Calculations on NbGeSi2O8 (Pm) with LAK (remark: doubtful: it includes the strain energy of another functional's geometry) yield a ΔE_f of -2.56 eV atom⁻¹.